DFT results

PBEsol predicts that hollandite RbRu4O8 (+3.6% (001) biaxial strain) has a DOS near EF (about ±0.4 eV) of 0.751 states/eV per atom, a strain energy of 19.13 meV/atom and a mean in-plane stress (negative in compression) of 7.149 GPa.

rVV10 gives monoclinic TiPdTe4 (space group P2/m, No. 10) a DOS near EF (about ±0.4 eV) of 0.621 states/eV per atom.

PBEsol gives orthorhombic gallium(III) antimonide (GaSb) (space group Cmcm, No. 63) (fixed InSb cell) a DOS near EF (about ±0.4 eV) of 0.481 states/eV per atom.

PBE gives alpha-Ta5Si3 (space group I4/mcm) (-1% biaxial strain in the (001) plane) a DOS near EF (about ±0.4 eV) of 0.351 states/eV per atom.